Formula & Space group & System & Method & Remark & Result \\
\hline
bilayer of WSiGeN4 (N-Ge-N-W-N-Si-N from the bottom) on MoSi2N4 in AbBcBbA CbBaBbC stacking & - & bottom-up stacking notation, uppercase anions, strained into a commensurate 1×1 cell & LDA & not checked against measurements & computed band gap E$_{g}$ 1.52 eV \\
surface reaction between adsorbed Ru(acac)2 and O yielding Ru(acac)* and CH$_{3}$C(O)$_{2}$CHC(CH$_{3}$)O* at Ru(10-11) & - & acac: acetylacetonate & rev-vdW-DF2 & this method missed its lab check; the path may rise further; a much lower path may exist; only an estimate, as no saddle converged & activation energy E$_{a}$ (reference: reactants adsorbed separately) 2.36 eV \\
single interstitial Co atom in a-La$_{2}$O$_{3}$ & - & charge state 0, averaged over the lowest-energy site in each cell & r2SCAN & this method missed its lab check; a learned potential made the glass; charge or spin leaves the guest in some cells & nearest-neighbour distance from Co 1.80 angstrom \\
m-zirconium(IV) oxide & - & Si$_{\mathrm{Zr}}$–Si$_{\mathrm{Zr}}$ pair, net charge 0 e & r2SCAN & such values missed their lab check & initial-state O 1s core-level binding energy shift relative to the pristine crystal for an atom 0.8 Å from the defect center 0.54 eV; initial-state O 1s core-level binding energy shift relative to the pristine crystal for an atom 1.9 Å from the defect center -0.34 eV; initial-state O 1s core-level binding energy shift relative to the pristine crystal for an atom 2.1 Å from the defect center -0.10 eV; initial-state O 1s core-level binding energy shift relative to the pristine crystal for an atom 2.4 Å from the defect center -0.10 eV; initial-state O 1s core-level binding energy shift relative to the pristine crystal for an atom 2.5 Å from the defect center 0.37 eV; initial-state O 1s core-level binding energy shift relative to the pristine crystal for an atom 2.6 Å from the defect center 0.00 eV \\
the reaction AlH2(acac)* → AlH(acac)* + H* on Al-terminated NiAl(100) & - & acac: acetylacetonate & optB88-vdW//rev-vdW-DF2 & the same calculation in rev-vdW-DF2 missed its lab check & transition-state energy relative to the gas-phase reactant -3.46 eV \\
zirconium disilicide & Cmcm & point defect La$_{\mathrm{Si}}$, most favorable crystallographically distinct site & RPBE on r2SCAN geometries & not checked against measurements & La impurity formation energy, referenced to bulk La and bulk Si 3.37 eV \\
amorphous indium gallium zinc oxide with an atomic ratio of In:Ga:Zn = 2:3:1 & - & O atom (bonded to 1 In, 2 Ga and 1 Zn; 3.50 Å from the defect) at interstitial H (charge +1; as a hydroxyl; nearest metals Ga at 2.5 Å, In at 2.7 Å, In at 2.9 Å, Zn at 3.1 Å and Ga at 3.1 Å) & HSE06 on r2SCAN geometries & such values missed their lab check; a learned potential made the glass & ¹⁷O quadrupolar coupling constant C_Q -3.24 MHz \\
silicon (100)-(2×1) surface with one NH$_{2}$ group and one hydrogen atom per dimer and the groups lined up on one side of the row & - & band of the antisymmetric C-H stretch of CH3 bonded to N (the lower in wavenumber of 2 such; 3 modes per cell) at the reacting site after the step N-H* + Hf(NEtMe)4 → N-Hf(NEtMe)3* + HNEtMe, lateral cell size 1.2 nm² & rev-vdW-DF2 & not checked against measurements; the product may have lower forms & IR intensity per cell with the field normal to the surface 39 km/mol \\
amorphous In-Zn oxide (In:Zn = 2:1) & - & In atom (bonded to 5 O; 3.98 Å from the defect) at an O vacancy with one H 3.7 Å away (charge -1; as H on metal; the missing O was bonded to 1 In and 2 Zn; the metals nearest to the vacant site are Zn at 1.7 Å, In at 1.8 Å, Zn at 1.8 Å, Zn at 3.0 Å and In at 3.4 Å) & LAK on r2SCAN geometries & such values missed their lab check, which had only other elements; a learned potential made the glass; it may ionize in a larger cell; metals trap two of the electrons, and in HSE06 such forms are almost never as stable as charge +1 & quadrupole coupling constant C_Q of ¹¹⁵In -110 MHz \\
SiCl$_{4}$ on Ni-terminated δ-Ni$_{2}$Si(100) (b < a < c setting) with 13.4 Si nm⁻² preadsorbed & - & simulation cell of 1.05 nm² in the surface plane & rev-vdW-DF2 & this method missed its lab check on clean surfaces & adsorption energy (negative values indicate binding) -0.44 eV \\
gallium monoarsenide & - & Te$_{\mathrm{As}}$–V$_{\mathrm{As}}$ pair, net charge +2 e & r2SCAN & - & Bader charge of one Ga atom 4.5 Å from the defect center 0.65 e; As Bader charge averaged over 2 atoms located 5.2 Å from the center of the defect -0.65 e; Bader charge of one As atom 5.3 Å from the defect center -0.65 e; Bader charge of one As atom 5.7 Å from the defect center -0.64 e \\
bare (110)-oriented tungsten surface & - & C atom (bonded to 3 H and N; one of 6 alike) of intact adsorbed ZrCp(NMe2)3, adsorption density 0.88 nm⁻² & RPBE ΔSCF on r2SCAN+rVV10 geometries & its lab check passed, but had no case like this; partly dissociated, with a bond stretched by over 18% & C 1s binding energy (referenced to the Fermi level, calibrated to one measured line) 285.52 eV \\